DFT-r2SCAN predicts that an O atom (bonded to 3 Ga; 3.74 Å from the defect) at an O vacancy holding one H (charge +1; as H on metal; the missing O was bonded to 1 Ga and 3 Zn; nearest metals Zn at 1.7 Å, Zn at 1.9 Å, Zn at 2.2 Å, Ga at 2.9 Å and Zn at 2.9 Å) in amorphous In-Ga-Zn oxide (In:Ga:Zn = 1:3:6) (remark: such values missed their lab check; a learned potential made the glass) has a ¹⁷O quadrupole coupling C_Q (eQV_zz/h) of 5.79 MHz and an EFG tensor asymmetry of 0.30.
DFT-r2SCAN gives an O atom (bonded to 2 In and 1 Ga; 3.70 Å from the defect) at an O vacancy holding two H (charge 0; as two H on metals; the missing O was bonded to 1 Ga and 3 Zn; nearest metals Zn at 1.7 Å, Zn at 1.9 Å, Zn at 1.9 Å, Ga at 2.4 Å and In at 3.5 Å) in In-Ga-Zn oxide (amorphous, 1:2:1 metal atomic ratio) (remark: such values missed their lab check; a learned potential made the glass; includes a lasting rearrangement of the glass) a ¹⁷O quadrupole coupling C_Q (eQV_zz/h) of 5.56 MHz and an EFG tensor asymmetry of 0.69.